Calculated properties

At the PBEsol level, Na on the Al site (Na_Al) in fluorite-type gold dialuminide (1 in 32) (remark: doubtful) shows a substitutional energy of 1.30 eV.

At the PBEsol level, P on the Ge site (P_Ge) (site 2 of 5) in Ge5 Sn2 (P-1, #2) (1 in 20) (remark: doubtful) shows a substitutional energy of 0.39 eV.

According to r²SCAN+SOC, Cd substituting for Nb (site 2 of 2) in monoclinic NbTe2 (C2/m) (1 in 9) (remark: doubtful: it includes the strain energy of another functional's geometry) has a substitutional energy of 1.95 eV.

According to LDA, Cl substituting for Se (site 6 of 7) in Sn2Ge2SSe7 (P1) (1 in 14) (remark: doubtful: it includes the strain energy of another functional's geometry) has a substitutional energy of -1.15 eV.

According to r²SCAN+rVV10, Ni substituting for Pb in rock-salt PbSe (Fm-3m) (1 in 16) (remark: doubtful: it includes the strain energy of another functional's geometry) has a substitutional energy of 1.89 eV.

At the rev-vdW-DF2 level, Pt substituting for Pd (site 2 of 3) in Zr3Pd4 (R-3) (1 in 16) (remark: doubtful: it includes the strain energy of another functional's geometry) shows a substitutional energy of -0.55 eV.

According to PBEsol, Ti on the In site (Ti_In) in β-W-type Nb₃In (1 in 8) has a substitutional energy of -0.41 eV.

According to HSE06, Pb on the Sn site (Pb_Sn) in Ga2 Sc5 Sn1 (Fmmm, #69) (1 in 4) has a substitutional energy of 0.40 eV.